DFT results

At the ωB97M-V/SMD//B3LYP-D4 level, the aqueous oxidation of the Si-Si bond of SiH(OSiH3)2-SiH3 (a cluster model of silicon's native oxide) by HO2⁻ (3 further explicit waters, etchant at 1 mol/L, multistep oxidation) (remark: this method missed its lab check; no saddle was found, so a constrained structure stands in for it) shows a relative electronic energy of TS1 (Si–O bond forming, separated reactants = 0) of -37.5 kJ mol⁻¹.
According to harmonic transition-state theory on RPBE//rev-vdW-DF2, the reaction Co(iPr-dad)2* → Co(CH3CH(CH3)NCHCNCH(CH3)CH3)(iPr-dad)* + H* on Co/Si-terminated CoSi(100) (iPr-dad: 1,4-diisopropyl-1,4-diazabutadiene) (remark: an adsorbed state has a lower form, perhaps behind a barrier; the reactant is unbound in this method, so this means little) has a log10(k1/s⁻¹), forward step, T = 200 °C of 13.0, a log10(k1/s⁻¹), forward step, T = 300 °C of 13.1 and a log10(k1/s⁻¹), forward step, T = 400 °C of 13.1.
At the ωB97X-D3(BJ) level, gaseous BH3(NHMe2) (name: (dimethylamine)trihydridoboron) shows a center–ligand internuclear distance R(B–H) of 1.219 Å, a distance between the boron and nitrogen atoms of 1.639 Å, an angle H-B-H of 113 deg and a hydrogen–boron–nitrogen angle of 105 deg.
At the PBEsol ΔSCF on r²SCAN+rVV10 geometries level, an N atom (bonded to H and 2 C; donating an H bond to O) of intact adsorbed imidazole on amorphous HfO2 bearing 6.7 OH groups per square nanometer (coverage 0.84 per nm²) (remark: its lab check passed, but had no case like this; one small patch, and a learned potential made the glass) shows a N 1s binding energy (referenced to the vacuum level of the adsorbate-free surface, calibrated to one measured line) of 405.80 eV.
At the HSE06 on r²SCAN geometries level, an O atom (neighbours In at 2.05 Å (which has 4 O), In at 2.07 Å (4 O), In at 2.14 Å (6 O); 2.45 Å from the defect) at an O vacancy holding one H (charge +1; as H on metal; the missing O was bonded to 2 In and 2 Zn; nearest metals In at 2.1 Å, Zn at 2.2 Å, Zn at 2.6 Å, In at 2.6 Å and Zn at 3.3 Å) in amorphous In-Zn-O with In:Zn = 2:1 (remark: such values missed their lab check; a learned potential made the glass) shows a ¹⁷O C_Q of 4.81 MHz and an asymmetry ηQ of the quadrupole coupling tensor of 0.27.
At the r²SCAN ΔSCF on r²SCAN+rVV10 geometries level, a surface Al atom (bonded to 6 Ru and 3 Al, and to F of the adsorbate; level with the adsorbate-free surface's top heavy atom) beside reacted SiF4 (split into F3Si (on Ru) and F (on Al and Ru)) on bare (110) face of RuAl (coverage 1.00 per nm²) (remark: its lab check passed, but had no case like this; its calibration, in a metal, may not carry over; other products may be lower) shows a BE(Al 2p3/2) relative to the Fermi edge with single-line experimental calibration of 72.40 eV.
At the PBE0-D3(BJ)/SMD//B3LYP-D4 with 12 explicit outer waters level, the reaction [MoO3(OH)]⁻ + C2H6O2 ⇌ [MoO3(C2H5O2)]⁻ + H2O in aqueous solution (ligand, in any protonation state: ethylene glycol) (remark: not checked against measurements, and ωB97M-V/SMD's mean absolute error on binding constants is 1.8 log units) shows a base-10 logarithm of the equilibrium constant at 25 °C of -1.8.
At the r²SCAN + Landauer transport level, the Σ43 (556)[1-10] symmetric tilt grain boundary in bcc Mo (remark: this method missed its lab check; may not be converged) shows an ASR (area-specific resistance) of 0.703 fΩ m², a mean electron reflection probability of 45.9 % and a Landauer–Büttiker conductance per unit area of 0.6538 ×10¹⁵ S/m².
According to transition-state theory on HSE06-D3(BJ)//r²SCAN+rVV10, MoO2Cl2 adsorbed on a full inhibitor layer of 1-octanethiol (bound by OctSH + OH* → C8H17S* + H2O; 4.5 per nm²), less one molecule per cell, on amorphous Al2O3 with 7.2 OH per nm² (1.11 nm² cell) (remark: not checked against measurements; one patch of a glass that a learned potential made; the slab has a lower form; with estimated vibrations) has an Arrhenius Ea for molecular desorption at 400 °C of 1.18 eV, a log10(k_des/s⁻¹) for molecular desorption at 250 °C of 5.9, a log10(k_des/s⁻¹) for molecular desorption at 400 °C of 8.4 and a log10(k_des/s⁻¹) for molecular desorption at 550 °C of 10.0.
At the HSE06 on r²SCAN geometries level, a Zn atom (bonded to 4 O at 1.94 to 2.07 Å) in amorphous Ga-Zn-O with Ga:Zn = 1:5 (defect-free, quenched sample 1) (remark: such values missed their lab check; a learned potential made the glass) shows a ⁶⁷Zn C_Q of -17.3 MHz.
At the CCSD(T)//ωB97X-D3(BJ) level, the gas-phase dissociative electron attachment e⁻ + MoOCl(OH) → MoCl(OH) + O⁻ (remark: not checked against measurements; some of this molecule's thresholds have a large triples correction) shows a 0 K thermochemical threshold energy of 5.42 eV.
At the DFT-HSE06 level, a C atom (bonded to 4 Si at 1.74 to 1.84 Å; 2.2 Å from the defect's centre; 1.8 Å into the 4H-SiC from the interface at the Si face (0001) of 4H-SiC) at a C dangling bond (backed by three Si, a C adatom over a second-layer C) (charge 0; spin moment 1 μB; 0.4 Å into the amorphous SiO2 from the interface at the Si face (0001) of 4H-SiC) in a stack of atomistic model 2 of SiO2 on the basal planes of 4H-SiC (remark: one small model of the interface) shows a ground-state intrinsic atomic orbital (IAO) charge on the carbon atom of -1.10 e.
At the LC-ωPBE-D3(BJ)/SMD//B3LYP-D4 level, the aqueous cleavage of the Si-O bond of Si(OH)3-OB(OH)3⁻ (a cluster model of borosilicate glass) by HF with H3O⁺ (3 further explicit waters, etchant at 1 mol/L, its parts already together, an alternative to the lowest path found, associative path) (remark: this method missed its lab check) shows a ΔG‡(25 °C, largest rise from reactants or any earlier minimum) of 57.4 kJ mol⁻¹.
At the r²SCAN-D4//PBE0-D3(BJ) level, the gas-phase reaction Rh(MeCp)(cod) → Rh(MeCp) + cod (cod: 1,5-cyclooctadiene) (remark: not checked against measurements) shows a BDE at 298 K of 385.8 kJ mol⁻¹.
At the r²SCAN+rVV10 level, a single Mo adatom on the Cu(111) surface whose outermost layer is one-quarter Ge (remark: not checked against measurements; the added element's arrangement is assumed) shows a minimum activation energy for surface diffusion by hopping of 0.069 eV.
At the B2GP-PLYP-D3(BJ)//ωB97X-D3(BJ) level, the gas-phase dissociation MoCp(OH)2 → Mo(OH)2 + Cp (remark: not checked against measurements; a ground state's spin is unsure) shows a bond dissociation energy (BDE) at 0 K of 3.66 eV.
At the r²SCAN on HSE06 geometries level, P on Si's site next to P on Si's site in beta-Si3N4 (P63/m) (charge +1, spin 1/2, about C1 symmetry, nucleus: P with 4 N at 1.58 to 1.67 Å, part of the defect, 3.11 Å from the atom with the most spin) (remark: this charge is never the stable one) shows an atomic spin population (Voronoi partitioning) of 0.050 electrons.
At the r²SCAN on r²SCAN+rVV10 geometries level, the reaction Si-C + H2S → Si-SH + H-C of one molecule with one Si-C bond in amorphous SiCN:H with a hydrogen content of 39 at.% (simulation cell Si36N22C28H54) (at one 1.9 Å bond picked as typical, with the attacked Si bonded to 1 N and 3 C, and the leaving C to 1 H and 3 Si at angles of 104°, 110° and 121° to the bond) (remark: barely checked against measurements; the glass is a bond-switching model; probably about 0.2 eV too low, to judge by coupled cluster on molecules) shows an ETS (vs. free gas + empty glass) of 3.24 eV and an Ea (from the molecule's lowest state next to the bond) of 1.97 eV.
At the CCSD(T)//PBE0-D3(BJ) level, the gas-phase reaction Ir(EtCp)(chd) → Ir(EtCp) + chd (chd: 1,3-cyclohexadiene) (remark: not checked against measurements) shows a BDE at 298 K of 469.5 kJ mol⁻¹.
At the DFT-PBEsol level, the band of the Si-H stretch of SiH bonded to three Si (one mode per cell) at the reacting site before the step BH3(g) + H* → BH2* + H2(g) (at a surface Ge atom next to Si) on H-capped (001) face of silicon with 2×1 periodicity (2.4 nm² cell) (remark: not checked against measurements) shows an out-of-plane IR intensity per cell of 14 km/mol.
At the DFT-r2SCAN level, an O atom (bonded to 1 Ga and 2 Zn; 2.81 Å from the defect) at interstitial H (charge -1; as H on metal; nearest metals Zn at 1.7 Å, Zn at 1.7 Å, Zn at 2.6 Å, Ga at 2.6 Å and Zn at 3.4 Å) in amorphous Ga-Zn-O with Ga:Zn = 1:2 (remark: such values missed their lab check; a learned potential made the glass; usually not the lowest form at this charge; the sign means little, as η is near 1) shows a ¹⁷O C_Q of -3.35 MHz and an asymmetry ηQ of the quadrupole coupling tensor of 0.96.
At the ωB97M-V/C-PCM//B3LYP-D4 level, the aqueous oxidation of the Si-Ge bond of Si(OSiH3)3-GeH3 (a cluster model of SiGe under its native oxide) by HO2⁻ (3 further explicit waters, etchant at 1 mol/L, multistep oxidation) (remark: this method missed its lab check; ωB97M-V's barriers for Ge and SiGe are far above those from measured etch rates) shows a ΔG‡(25 °C, largest rise from reactants or any earlier minimum) of 35.1 kJ mol⁻¹ and a log10(k_Eyring/s⁻¹) per bond at 25 °C with 1 mol/L etchant of 6.7.
According to optB88-vdW//rev-vdW-DF2, H-covered IrAl(110) surface with Al/Ir termination (atomic H adlayer) (1.02 nm² cell) (remark: not checked against measurements) has a mean reaction energy per adsorbate for forming the adlayer from H2(g), at 15.6 nm⁻² of -0.45 eV, a mean reaction energy per adsorbate for forming the adlayer from H2(g), at 17.6 nm⁻² of -0.35 eV, a mean reaction energy per adsorbate for forming the adlayer from H2(g), at 21.5 nm⁻² of -0.16 eV and a mean reaction energy per adsorbate for forming the adlayer from H2(g), at 23.5 nm⁻² of -0.09 eV.
At the detailed balance with unit sticking on r²SCAN+rVV10//rev-vdW-DF2 level, SiF3CH3 on Si-terminated RhSi(011) in the MnP structure, indexed with b < a < c (remark: the same calculation in rev-vdW-DF2 missed its lab check on binding energies) shows a log10 of the desorption rate constant in s⁻¹ at 200 °C of 11.8, a log10 of the desorption rate constant in s⁻¹ at 300 °C of 12.4 and a log10 of the desorption rate constant in s⁻¹ at 400 °C of 12.7.